DFT results

HSE06 run on Pb4SeS3 (space group Pm-3m) (remark: doubtful: it includes the strain energy of another functional's geometry) finished: formation energy referenced to the Fm-3m phases of PbS and PbSe = 9.068 meV/atom
PBEsol run on Pb2SeS (space group P4/mmm) (remark: doubtful: the cell and its end members may not have kept one structure) finished: formation energy referenced to the Fm-3m phases of PbS and PbSe = 13.53 meV/atom